Simulation summary

crystal, case, functional, remark, ²⁹Si HFC A_xx (principal value of smallest magnitude) [MHz], median-magnitude eigenvalue of A(²⁹Si) [MHz], largest-magnitude principal value of the ²⁹Si hyperfine tensor [MHz]
4H-silicon carbide, "Cu_Si defect, 4H polytype, charge -2, spin 1/2, on the hexagonal site of Si, about Cs symmetry, nucleus: Si with 4 C at 1.81 to 1.91 Å, 3.08 Å from the atom with the most spin, mean of 2 alike", HSE06, the isotropic part lacks core polarization, -5.96, -6.59, -8.91